DFT results

Within PBEsol, the (101) face of yttrium indium oxide (Y6In3O2) (space group I4/mmm) (thickness t = 9.1 Å) is found to have a DOS within ~0.2 eV of E_F of 0.831 states/eV per atom. Within r2SCAN+D3(BJ)-ATM, intermetallic CaSc4Pd5 (space group P4/mmm) is found to have a volume per atom of 18.4 Å^3/atom. A slab model of the (0001) surface of hafnium silicide (HfSi2) (~11 Å thick, outermost Hf replaced by V) was studied in PBEsol, where its DOS within ~0.2 eV of E_F equals 0.632 states/eV per atom, its DOS spin polarization near E_F equals 7.58 % and its largest single-site spin moment (m_max) equals 0.572 μ_B. In5GaN4As2 (space group P1) was studied in LDA, where its DOS within ~0.4 eV of E_F equals 0.079 states/eV per atom.